Simulation summary

We ran DFT-PBEsol on a Cd-on-Al substitution (next to 12 Al) in tetragonal Al3Cu [P4/mmm, no. 123] (1 in every 24 substituted) and found that its substitution energy is 0.64 eV.
We ran SevenNet-0 (machine-learned potential) on Cl substituting for O (next to 2 Hf and 1 Sn) in HfSnO4 [Cmmm] (1 in 16) and found that its substitution energy is 3.58 eV.
When a C-on-N substitution (site 1 of 2) in trigonal NbTaN [P31m, no. 157] (1 in every 9 substituted) is calculated with DFT-PBEsol, the substitution energy is 1.22 eV.
We ran DFT-PBE on a Zn-on-Li substitution in tetragonal NiLiO2 [I4_1/amd, no. 141] (1 in every 8 substituted) and found that its substitution energy is 1.42 eV.
When a F-on-O substitution in tetragonal MgO [I4/mmm, no. 139] (doped at 1 in 16, biaxially strained by -1.2% in the (001) plane) is calculated with DFT-PBE, the substitution energy is 2.84 eV.
When a Se-on-Sb substitution in trigonal Ga2InAs2Sb [P3m1, no. 156] (1 in every 4 substituted) is calculated with MACE-MPA-0 (machine-learned potential), the substitution energy is -0.36 eV.
We ran MACE-MPA-0 (machine-learned potential) on a C-on-B substitution (next to 6 B) in boron subarsenide (B6As) (1 in every 24 substituted) and found that its substitution energy is 1.30 eV.
We ran DFT-r2SCAN on an In-on-Zn substitution in orthorhombic ZnAg6Si [Pmm2, no. 25] (1 in every 4 substituted) and found that its substitution energy is 0.04 eV.
We ran DFT (LDA) on Ge substituting for In in In2S3 [R-3c] (1 in 12) and found that its substitution energy is 1.31 eV.
When a P-on-S substitution (next to 3 Mo) in hexagonal MoTiS4 [P-6m2, no. 187] (1 in every 16 substituted) is calculated with TPSS (remark: doubtful: it includes the strain energy of another functional's geometry), the substitution energy is 1.57 eV.
When Se substituting for S in S [P3221] (1 in 27) is calculated with DFT-PBEsol (remark: doubtful: it includes the strain energy of another functional's geometry), the substitution energy is 0.20 eV.
We ran DFT-PBE on a Zr-on-Ti substitution in cubic ordered Hf0.75Ti0.25N [Pm-3m, no. 221] (1 in every 4 substituted) (remark: doubtful: it includes the strain energy of another functional's geometry) and found that its substitution energy is -0.11 eV.
When a Ge-on-Ni substitution in rhombohedral Al3CuNiPt [R3m, no. 160] (1 in every 4 substituted) is calculated with MACE-MPA-0 (machine-learned potential), the substitution energy is -0.78 eV.
When Nb substituting for W in WReO6 [P4/mmm] (1 in 4) is calculated with DFT-PBEsol (remark: doubtful), the substitution energy is -0.80 eV.
We ran MACE-MPA-0 (machine-learned potential) on O substituting for N (next to 3 Al and 1 In) in Sc2InAl3N6 [P31m] (1 in 18) and found that its substitution energy is -2.00 eV.
When a Pb-on-In substitution in rhombohedral ordered Sc0.5In0.5N [R-3m, no. 166] (-2% equibiaxial strain in (0001) ∥ cubic {111}, replacing 1 in every 7) is calculated with DFT-PBEsol, the substitution energy is 2.72 eV.
We ran PET-OMat-S (machine-learned potential) on a Zr-on-Sr substitution in hexagonal Pd5Sr [P6/mmm, no. 191] (1 in every 6 substituted) and found that its substitution energy is 0.21 eV.
When Li substituting for Zn (site 1 of 2) in Cd2Zn2S3Se [P3m1] (1 in 8) is calculated with PBE+D3(BJ) (remark: doubtful: it includes the strain energy of another functional's geometry), the substitution energy is -0.13 eV.
When a Se-on-N substitution (next to 3 Si) in rhombohedral ordered Ge1.5Si1.5N4 [R3, no. 146] (1 in every 16 substituted) is calculated with SevenNet-l3i5+D3(BJ) (machine-learned potential), the substitution energy is 4.02 eV.
When a Ge-on-B substitution in tetragonal BP [I-4m2, no. 119] (doped at 1 in 16, biaxially strained by +1.5% in the (001) plane) is calculated with DFT-PBEsol (remark: doubtful: it includes the strain energy of another functional's geometry), the substitution energy is 2.52 eV.
We ran PET-OMat-S (machine-learned potential) on a Cd-on-Cu substitution in cubic Cu2Na [Fd-3m, no. 227] (1 in every 16 substituted) and found that its substitution energy is -0.11 eV.
When Zr substituting for Ti in TiSnO4 [Cmmm] (1 in 4) is calculated with DFT-r2SCAN (remark: doubtful: it includes the strain energy of another functional's geometry), the substitution energy is -1.16 eV.
When W substituting for Ta in VTaC2 [I41/amd] (1 in 8) is calculated with DFT-PBEsol, the substitution energy is 1.31 eV.
We ran DFT-PBE on a Hf-on-Ti substitution (site 1 of 2) in monoclinic NbTi3Si8 [Cm, no. 8] (1 in every 6 substituted) and found that its substitution energy is 0.22 eV.